| crystal | system | method | remark | result |
|---|---|---|---|---|
| SiO₂-capped Si₀.₇₅Ge₀.₂₅(001) pseudomorphically strained to silicon | Si atom (bonded to 3 Si at 2.32 to 2.36 Å and 1 Ge at 2.39 Å; 3.9 Å from the defect's centre; 6.3 Å into the Si0.75Ge0.25 from the interface) at a Ge vacancy (charge -1; spin moment 1 μB; 6.3 Å into the Si0.75Ge0.25 from the interface) in a stack | PBEsol ΔSCF on HSE06 geometries | atoms' shifts narrowly missed their lab check; one small model of the interface; the alloy is an ordered stand-in; the frozen core made Si's shifts 12% too large in test molecules | initial-state term of ΔEB(Si 2p) relative to the same atom in the defect-free model -0.48 eV; final-state term of ΔEB(Si 2p) relative to the same atom in the defect-free model -0.03 eV |
| HfO₂/SiO₂/Si₀.₇₅Ge₀.₂₅(001) (channel strained to Si) | Si atom (bonded to 1 H at 1.48 Å, 2 Si at 2.34 to 2.36 Å and 1 Ge at 2.39 Å; bonded to the added H; 1.5 Å into the Si0.75Ge0.25 from the Si0.75Ge0.25/SiO2 interface at the channel's upper face) at a Si vacancy with added 3 H (charge 0; spin moment 1 μB; 2.9 Å into the Si0.75Ge0.25 from the Si0.75Ge0.25/SiO2 interface at the channel's upper face) in a stack | PBEsol ΔSCF on HSE06 geometries | atoms' shifts narrowly missed their lab check; one small model of the interface; the alloy is an ordered stand-in; the frozen core made Si's shifts 12% too large in test molecules | initial-state contribution to the Si 2p core-level shift relative to the mean line position inside defect-free Si₀.₇₅Ge₀.₂₅ -0.48 eV; core-hole relaxation part of the Si 2p chemical shift with respect to the mean line inside the defect-free Si₀.₇₅Ge₀.₂₅ 0.30 eV |